First-principles data

Crystal, Symmetry, Case, Functional, Remark, Magnetic moment [μ_B/atom]
MnFe₃Co₃Pt, Pmm2, -, r²SCAN, -, 2.26
Fe₂As₂O₇, P2₁/c, -, HISS, -, 0.73
ReCoGe, P-62m, on the lattice of MnCoGe, r²SCAN, doubtful: it relaxed to a cell whose proportions differ from the given one's by over 8%, 0.58
TiMnCoGa, F-43m, -0.8% biaxial strain in the (001) plane, PBEsol, -, 0.23
MnSbS₂Br, C2/m, -1% biaxial strain in the (001) plane, HSEsol, -, 1.00
NpSi₂, C2/c, +3.6% uniaxial strain along [010], r²SCAN, -, 0.00
RuAu7, Fm-3m, on the lattice of RuIr7, HSE06, -, 0.00
Sr₂Mn₄GaSi₃, Amm2, -, BEEF-vdW, -, 0.81
Fe₄IrPdGe₂, P-4m2, -, HSE06, doubtful: it relaxed to a cell whose proportions differ from the given one's by over 8%, 1.48
CuMn₂GeO₆, R3, -, PBEsol, -, 0.10
MgLa₂MnO₆, R-3, -, r2SCAN+rVV10, -, 0.30
BiFe₂AlO₆, P4/mmm, -, r2SCAN+SOC, -, 0.70